LAK on r2SCAN geometries gives GaAlAs2 (P-4m2) containing 1.4×10²¹ C atoms/cm³ in place of 12.5% of the Al atoms (ordered alloy, neutral dopants in a periodic supercell, undoped r2SCAN lattice parameters, without SOC) (remark: not checked against measurements) a computed ΔEg on doping (host-like band edges) of -0.124 eV.